Calculated properties

According to PBEsol, Zr3Ca2O8 [C2/m] has a formation energy of -3.38 eV per atom. According to LDA, GaIn2As2Sb [P-3m1] (remark: doubtful: it includes the strain energy of another functional's geometry) has a formation energy of -0.03 eV per atom.